When KLuRuH₆ (#216) is calculated with PBEsol+SOC, the calculated electronic band gap is 2.2 eV. When YAlO₃ (yttrium orthoaluminate) (#167) (-1.2% biaxial strain in the (0001) plane) is calculated with GGA-PBEsol, the lowest zone-centre optic mode frequency (negative when imaginary) is -54.41 cm⁻¹. When BaCoNiSb₂ (#119) is calculated with SevenNet-0 (machine-learned potential), the lowest zone-centre optic mode frequency (negative when imaginary) is -38.28 cm⁻¹. When NaLiH₄O₂BrI (#6) (at 2 GPa) is calculated with DD-r2SCANH, the calculated smallest valence-to-conduction band gap at the same k-point is 6.741 eV. When Li₂ThSnSe₄ (#10) (-2% biaxial strain in the (001) plane) is calculated with HSE06, the calculated smallest valence-to-conduction band gap at the same k-point is 1.358 eV. When Ti4In3 (P6/mmm) is calculated with GGA-PBEsol, the formation energy per atom is -0.1 eV/atom. We ran AM05 on Pd5Ag3 (Cmmm) (-0.8% uniaxial strain along [010]) and found that its volume is 15 A^3/atom. When WPd₂Ag (#123) (+0.75% biaxial strain in the (001) plane) is calculated with rMS-RPBEl, the volume is 16 A^3/atom. When Ga5P4As (I-4m2) is calculated with GGA-PBEsol, the formation energy per atom is -0.4 eV/atom. We ran GGA-PBEsol on Sn3Si7 (I-4m2) (-1.5% biaxial strain in the (001) plane) and found that its volume is 23 A^3/atom. When LaAg4In2 (I4/mmm) is calculated with GGA-PBEsol, the average DOS within approximately ±0.2 eV of the Fermi level is 0.379 states/eV per atom, the G_H is 32.19 GPa, the Hill-averaged Young's modulus is 85.96 GPa, the single-crystal elastic constant C11 is 147.1 GPa, the single-crystal elastic constant C12 is 67.05 GPa and the single-crystal elastic constant C13 is 49.81 GPa. When CaPtAs₂O₈ (#12) is calculated with GGA-PBEsol, the calculated electronic band gap is 1.5 eV.